First-principles data

| crystal | space group | case | method | remark | result |
|---|---|---|---|---|---|
| Ac2MnO2Se2 | P-1 | neutral Ac vacancy (VAc), 28 atoms per supercell | DFT-PBEsol | - | M_tot per cell 1 μ_B; maximum spin magnetic moment on a single atom 3.800 μ_B |
| Cl3Li2Tl | - | (010)-oriented slab, approximately 8 Å thick, indexed in the ordered unit cell, with Cs on the outermost Tl sites | HISS+SOC | - | calculated bandgap energy 5.35 eV |
| Ga3Y4Zn | Imm2 | - | r²SCAN+rVV10 | - | average volume per atom 23.6 Å3/atom |
| AgCaLaTe3 | P2_1/m | (010) facet, slab thickness = 10.8 Å | TASK | - | electron affinity χ 3.23 eV |
| Ba2TiSnO6 | Fm-3m | K substituting for Ba, 1 in 8 | DFT-PBEsol | - | substitution energy 4.43 eV |
| scheelite-type yttrium vanadate | - | Co substituting for vanadium (Co_V), 1/4 substitution | r²SCAN-L | - | M_tot per cell 4 μ_B; maximum spin magnetic moment on a single atom 2.246 μ_B |
| CoCsCuS2 | I-4m2 | (100) facet, slab thickness = 5.7 Å | DFT-PBEsol | doubtful | magnetization M 0.23 Bohr magnetons per atom |
| Mn2S6Ta | C2/m | - | rVV10 | - | average DOS within approximately ±0.4 eV of the Fermi level 0.412 states/eV per atom; spin polarisation in the vicinity of the Fermi level -65.20 %; maximum spin magnetic moment on a single atom 2.531 μ_B |
| In3Ga3SSe5 | - | Ge substituting for Ga (next to 1 In, 2 S and 1 Se) in a sheet, 1 in 9 | DFT-HSE06 | doubtful: the k-mesh, or the interpolation on it, may be too coarse | workfunction 5.00 eV |
| CdZn2S3 | Imm2 | Ga substituting for Cd, 1 in 5 | DFT (LDA) | doubtful: it includes the strain energy of another functional's geometry | substitution energy 1.07 eV |
| BrCaEuP | P2/m | - | DFT-r2SCAN | - | maximum spin magnetic moment on a single atom 6.537 μ_B; ΔH_mix relative to Eu2PBr (R-3m) and Ca2PBr (R-3m) 11.62 meV per atom |
| AgBa2In3Sn4 | C222 | Al substituting for Sn (AlSn) (site 1 of 3), 1/12 substitution | optB88-vdW | - | average DOS within approximately ±0.4 eV of the Fermi level 0.351 states/eV per atom |
| CoCrP2 | Pmc21 | - | DFT-r2SCAN | - | calculated bandgap energy 0.00 eV |
| Sn5S6Se4 | P-3m1 | neutral S interstitial, 45-atom cell, from the pure elements | SevenNet-0+D3(BJ) (machine-learned potential) | - | E_f 0.66 eV |
| ZnGa2Po2Te2 | C2 | - | DFT-r2SCAN | - | formation enthalpy -0.36 eV per atom |
| V3Zn3Al | P63/m | (0001) surface, 10.9 Å film | DFT-PBEsol | - | workfunction 4.54 eV |